BaSrTi2O6 (space group Cm), +3% biaxial strain in the (001) plane by DFT-r2SCAN → volume 12.9 A^3/atom
ordered YPt4Ga0.5Al0.5 (space group #65), cell parameters taken from Y2Ni8GaAl by DFT-PBEsol → average DOS within approximately ±0.4 eV of the Fermi level 0.318 states/eV per atom